Computed values

compound; space group; system; method; remark; highest Γ-point phonon frequency [cm^-1]
orthorhombic zinc bismuth iodide (ZnBiI); Cmcm; uniaxial strain ε = -1.6% along [001]; MACE-MPA-0+D3(BJ) (machine-learned potential); without LO-TO splitting; 169
tetragonal ZrMo₂CN₂; I4mm; -; DFT (PBEsol); without LO-TO splitting; 706
orthorhombic yttrium indium sulfide (YInS₃); Cmc2₁; using the ScInS₃ cell parameters; r2SCAN+D3(BJ); without LO-TO splitting; 398
orthorhombic ordered Sn₀.₅Ge₀.₅; Imm2; applied [010]–[100] shear of +2.25%; DFT (PBEsol); without LO-TO splitting; 246
trigonal rubidium iridium sulfide (RbIrS₂); P-3m1; using the KIrS₂ cell parameters; DFT (PBEsol); without LO-TO splitting; 358
monoclinic Cu₄SnSiS₆; Cm; -; DFT (PBEsol); without LO-TO splitting; 512
trigonal Al₂NP; P3m1; -; BEEF-vdW; without LO-TO splitting; 715
Pb3Ge2HgTe6; C2/m; -; DFT (PBEsol); without LO-TO splitting; 126
tetragonal BeHgGeS₄; I-4; -; DFT (PBEsol); without LO-TO splitting; 548
tetragonal Zr₄NiPd intermetallic; I422; -; HSE06 hybrid DFT; without LO-TO splitting; 221
orthorhombic tin tungsten oxide (SnWO₅); Amm2; using the IrWO₅ cell parameters; r2SCAN meta-GGA; without LO-TO splitting; 1055
Ir2AgAuSn8; I4/mmm; +4.5% shear strain between [001] and [100]; MACE-MPA-0 (machine-learned potential); without LO-TO splitting; 145